DFT results

According to r2SCAN + spin-orbit coupling, NaLaSiO4 in Pnma has a SOC-induced valence-band spin splitting of 0.00 meV, a linear-in-k valence-band spin-splitting parameter of 0.00 eV Å, a spin-splitting energy ΔE (CB) of 0.00 meV and a conduction-band spin-splitting coefficient α of 0.00 eV Å.